{"compound": "SrAlInSnO6", "space_group": "R3", "system": "+2% biaxial strain in the (11-20) plane", "method": "DFT-PBEsol", "lowest ω_opt(Γ) (< 0 if imaginary) [cm-1]": 93.03, "mean clamped-ion dielectric constant": 3.480, "directionally averaged long-wavelength refractive index": 1.865}
{"compound": "SrMg2N2", "space_group": "P-3m1", "system": "-0.75% uniaxial strain along [1-100]", "method": "OFR2", "cell volume per atom [Å^3/atom]": 14.2}